{"compound": "InGaZnO4 (amorphous)", "system": "O atom (bonded to 1 Ga and 2 Zn; 3.16 Å from the defect) at an O vacancy holding one H (charge -1; as H on metal; the missing O was bonded to 1 Ga and 2 Zn; nearest metals Ga at 1.8 Å, Zn at 2.1 Å, In at 2.5 Å, Zn at 3.0 Å and Zn at 3.4 Å)", "method": "HSE06 on r²SCAN geometries", "remark": "such values missed their lab check; a learned potential made the glass; metals trap two of the electrons, and in HSE06 such forms are almost never as stable as charge +1; includes a lasting rearrangement of the glass", "¹⁷O quadrupole coupling constant (C_Q) [MHz]": 5.45}